Relaxed structures from a DFT study of the aqueous cleavage of the Hf-O bond of Hf(OH)3-OTi(OH)3 (a cluster model of doped or mixed HfO2) by H2O2 (keeping its O-O bond); 3 further explicit waters

They can include metastable forms and fragments. Learned potentials proposed many of the starting structures.

The reactants' complex (14 H, 1 Hf, 12 O and 1 Ti atoms, singlet), relaxed in B3LYP-D4 in a continuum of water:
28
pbc="F F F"
O 0.243 2.727 0.367
Ti 0.705 1.672 -1.102
O 0.857 2.67 -2.62
O 2.297 0.712 -0.774
O -0.507 0.446 -1.215
Hf -0.992 -1.496 -0.517
O -1.499 -2.16 -2.35
O -0.245 -0.742 1.512
O -0.965 -3.348 0.28
O -1.544 1.63 1.99
O -2.77 1.625 1.228
O -2.8 -0.8 0.15
O 1.258 -1.787 -0.852
O 2.333 -0.066 1.867
H 0.591 3.623 0.501
H 0.364 2.528 -3.443
H 3.138 0.977 -1.179
H -1.737 -1.606 -3.105
H 0.722 -0.556 1.663
H -0.588 -3.662 1.112
H -0.909 2.132 1.399
H -2.777 0.706 0.816
H -0.724 0.076 1.791
H -3.381 -1.366 0.679
H 1.715 -2.411 -0.268
H 1.795 -0.951 -0.859
H 2.478 0.24 0.941
H 2.94 -0.812 1.987

The products' complex (14 H, 1 Hf, 12 O and 1 Ti atoms, singlet), relaxed in B3LYP-D4 in a continuum of water:
28
pbc="F F F"
O -0.51 0.136 -2.724
Ti -2.059 0.125 -1.629
O -3.615 0.006 -2.617
O -1.987 1.697 -0.575
O -1.854 -1.14 -0.518
Hf 1.955 0.191 0.693
O 3.476 -1.079 0.325
O 0.033 1.336 1.032
O 1.139 -0.903 2.481
O 2.878 1.301 2.137
O 3.097 1.88 0.773
O 1.626 0.887 -1.396
O -1.441 -1.448 2.182
O 0.724 -1.538 -0.196
H -0.556 0.587 -3.582
H -4.277 -0.696 -2.528
H -2.079 2.563 -1.002
H 3.373 -2.008 0.08
H -0.718 1.528 0.386
H 0.157 -1.127 2.415
H -0.383 1.22 1.9
H 1.077 -1.897 -1.025
H 0.818 0.596 -1.929
H 1.789 1.822 -1.599
H 1.273 -0.482 3.345
H -1.675 -1.301 1.231
H -0.263 -1.422 -0.339
H -2 -0.832 2.68

An intermediate (14 H, 1 Hf, 12 O and 1 Ti atoms, singlet), relaxed in B3LYP-D4 in a continuum of water:
28
pbc="F F F"
O 0.455 1.73 2.724
Ti 0.122 0.018 2.043
O -1.144 -0.981 2.998
O 1.624 -0.993 1.913
O -0.436 0.256 0.411
Hf 0.459 -0.072 -1.458
O 0.615 -0.406 -3.447
O -1.751 0.472 -2.071
O -0.53 -2.109 -1.266
O 2.419 0.305 -1.003
O 2.092 -1.123 -0.722
O 0.536 2.171 -1.647
O -1.681 -2.878 1.009
O 1.154 3.37 0.618
H 1.007 1.857 3.512
H -2.007 -0.603 3.231
H 1.918 -1.142 0.964
H -0.066 -0.597 -4.105
H -2.137 -0.032 -2.805
H 0.014 -2.858 -1.556
H -2.403 0.439 -1.352
H 2.108 3.533 0.681
H -0.282 2.587 -1.965
H 0.783 2.644 -0.791
H -0.932 -2.378 -0.386
H -1.351 -3.741 1.301
H 0.936 2.8 1.397
H -1.523 -2.27 1.771

An intermediate (14 H, 1 Hf, 12 O and 1 Ti atoms, singlet), relaxed in B3LYP-D4 in a continuum of water:
28
pbc="F F F"
O -0.211 -3.232 1.849
Ti -0.604 -1.532 1.151
O 1.063 -0.909 2.565
O -0.276 0.997 -2.178
O 0.396 -0.828 -0.101
Hf 1.298 1.038 -0.501
O -0.472 1.883 0.67
O 2.411 0.104 -2.251
O 1.636 2.921 -1.163
O 2.183 1.158 1.371
O 3.12 0.619 0.346
O -2.076 -2.088 0.121
O -1.522 -0.131 2.076
O -2.543 -0.32 -1.856
H 1.057 3.528 -1.643
H 1.533 -0.098 2.197
H -1.135 0.487 -2.06
H -0.251 2.64 1.236
H 3.095 -0.558 -2.059
H 0.611 -3.346 2.35
H -0.51 1.853 -2.568
H 1.876 -0.252 -2.98
H -2.833 -2.534 0.53
H -2.425 -1.011 -1.15
H -2.486 -0.107 1.977
H -2.794 -0.808 -2.655
H -0.922 1.207 1.263
H 0.782 -0.682 3.465

An intermediate (14 H, 1 Hf, 12 O and 1 Ti atoms, singlet), relaxed in B3LYP-D4 in a continuum of water:
28
pbc="F F F"
O -3.079 2.041 -0.211
Ti -1.847 1.266 0.581
O -2.507 -0.149 1.661
O -0.809 2.524 1.543
O -0.706 0.376 -0.688
Hf 0.558 -1.423 -0.459
O 1.825 -2.84 0.196
O 2.23 0.088 -0.745
O 0.702 -0.539 1.67
O 0.817 -1.599 -2.497
O -0.299 -2.455 -1.994
O -1.206 -2.249 0.677
O 1.77 1.865 1.248
O -0.675 0.478 -3.393
H 1.199 0.316 1.746
H -3.46 -0.298 1.754
H -1.054 3.461 1.545
H 2.355 -2.844 1.003
H 2.178 0.864 -0.128
H 0.998 -1.121 2.386
H 2.322 0.448 -1.642
H -0.129 1.183 -3.773
H -1.814 -2.806 0.164
H -1.766 -1.529 1.105
H 2.383 2.377 1.795
H -0.799 0.581 -1.657
H -0.053 -0.283 -3.242
H 0.866 2.27 1.356

An intermediate (14 H, 1 Hf, 12 O and 1 Ti atoms, singlet), relaxed in B3LYP-D4 in a continuum of water:
28
pbc="F F F"
O -3.254 0.119 -1.734
Ti -1.999 0.741 -0.558
O -1.438 2.462 -1.024
O -2.641 0.681 1.193
O -0.538 -0.189 -0.576
Hf 1.489 0.07 -0.039
O 3.454 0.51 -0.209
O 1.198 2.049 -1.23
O 1.738 -1.948 0.358
O 1.276 0.118 2.178
O 0.993 1.391 1.497
O 1.704 -0.621 -2.248
O -0.41 -3.081 1.532
O -1.03 -0.774 2.861
H -3.136 -0.621 -2.35
H -1.988 3.096 -1.51
H -3.548 0.939 1.421
H 3.859 1.298 -0.595
H 0.249 2.355 -1.218
H 1.986 -2.495 -0.401
H 1.727 2.793 -0.9
H 0.35 -0.216 2.492
H 0.88 -0.637 -2.763
H 2.347 -0.132 -2.786
H 0.384 -2.694 1.065
H -1.036 -3.3 0.826
H -1.675 -0.262 2.313
H -0.942 -1.652 2.408

An intermediate (14 H, 1 Hf, 12 O and 1 Ti atoms, singlet), relaxed in B3LYP-D4 in a continuum of water:
28
pbc="F F F"
O 0.105 -0.051 3.333
Ti 0.742 0.032 1.595
O 2.114 -1.165 1.054
O 0.65 1.719 0.692
O -0.502 -0.7 0.636
Hf -0.798 -1.321 -1.377
O -0.738 -1.38 -3.408
O -2.505 0.196 -1.314
O -2.418 -2.534 -1.149
O 1.358 -1.99 -1.29
O 0.354 -3.031 -1.007
O 0.197 0.758 -1.776
O 2.542 1.018 2.728
O -1.993 2.285 0.231
H 1.753 -1.754 -0.384
H 3.02 -1.082 1.387
H 1.258 2.429 0.947
H -0.233 -0.784 -3.977
H -3.358 -0.174 -1.038
H -2.281 -3.489 -1.089
H -2.346 1.011 -0.746
H -2.074 3.136 -0.227
H 0.979 0.724 -2.347
H 0.467 1.241 -0.95
H 2.285 1.706 3.363
H -0.78 -0.411 3.501
H -1.029 2.187 0.434
H 3.231 1.423 2.177

An intermediate (14 H, 1 Hf, 12 O and 1 Ti atoms, singlet), relaxed in B3LYP-D4 in a continuum of water:
28
pbc="F F F"
O 1.297 -0.755 1.697
Ti -0.584 -0.943 1.763
O -1.098 -2.588 1.062
O -1.188 -0.736 3.472
O -1.175 0.269 0.682
Hf -0.591 1.524 -0.92
O 0.107 -0.395 -1.833
O 0.475 2.526 -2.291
O -2.39 1.569 -1.775
O 1.847 2.532 0.996
O 1.603 1.374 0.17
O -0.627 3.129 0.384
O 2.206 -1.672 -0.768
O -1.637 -2.39 -1.588
H 1.853 -0.922 2.476
H -1.088 -3.404 1.586
H -1.732 0 3.796
H -0.563 -1.141 -1.796
H -1.482 -2.594 -0.632
H -2.626 2.043 -2.584
H 1.413 2.645 -2.482
H 0.939 2.961 0.952
H -1.224 3.082 1.144
H 1.591 0.614 0.828
H 0.953 -0.804 -1.495
H 3.079 -1.29 -0.944
H -1.369 -3.189 -2.068
H 2.009 -1.443 0.169

An intermediate (14 H, 1 Hf, 12 O and 1 Ti atoms, singlet), relaxed in B3LYP-D4 in a continuum of water:
28
pbc="F F F"
O 1.148 -0.812 1.839
Ti -0.756 -0.675 1.654
O -1.062 -2.5 1.351
O -1.994 -0.516 3.054
O -1.133 -0.016 0.074
Hf -0.237 1.098 -1.456
O -0.077 -0.937 -2.347
O 0.986 1.65 -2.96
O -1.896 1.84 -2.277
O 2.628 1.506 0.053
O 1.833 0.385 -0.38
O 0.244 2.6 -0.101
O -0.567 -3.217 -1.183
O -0.292 1.466 2.24
H 1.516 -1.708 1.872
H -0.977 -3.157 2.06
H -2.169 0.368 3.41
H -0.253 -1.823 -1.889
H -0.065 1.997 1.422
H -2.762 1.866 -1.847
H 1.851 1.331 -3.246
H 1.914 2.199 0.127
H 0.042 3.53 -0.273
H 1.644 -0.115 0.487
H 0.501 -1.098 -3.108
H -0.732 -3.027 -0.22
H 0.459 1.565 2.845
H 0.206 -3.801 -1.202

The products' complex (14 H, 1 Hf, 12 O and 1 Ti atoms, singlet), relaxed in B3LYP-D4 in a continuum of water:
28
pbc="F F F"
O 0.365 -0.095 2.402
Ti -0.702 1.408 2.009
O -2.057 0.523 1.295
O 1.139 -1.211 0.127
O -0.174 2.295 0.424
Hf -0.322 -1.602 -1.593
O 1.82 -1.448 -2.552
O -0.161 0.668 -1.627
O 0.014 -3.595 -1.444
O -2.369 -1.541 -1.368
O -1.718 -1.591 -0.03
O -1.514 2.395 3.344
O -0.674 -1.48 -3.615
O 1.123 2.484 2.941
H 0.448 -4.109 -2.139
H -1.96 -0.337 0.715
H 0.846 -0.837 1.01
H 1.813 -1.181 -3.486
H -0.641 1.116 -2.339
H 1.117 0.013 3.005
H 1.795 -1.9 0.31
H -0.15 1.297 -0.839
H -2.48 2.347 3.429
H 1.002 3.43 3.121
H 0.588 2.894 0.468
H 1.97 2.415 2.472
H 2.475 -0.88 -2.115
H -1.591 -1.477 -3.922
